First-principles data

Crystal	Space group	Method	Result
TaMo2ReSe8	Pmm2, orthorhombic	vdW-DF-C09	DOS within ~0.4 eV of E_F 0.431 states/eV per atom; maximum local spin moment 0.000 Bohr magnetons
BaSrMg5Ag5	Pmmm, orthorhombic	PBEsol	DOS within ~0.4 eV of E_F 0.513 states/eV per atom; E_mix (ref. Sr2Mg5Ag5 and Ba2Mg5Ag5, both Pmmm) 0.883 meV per atom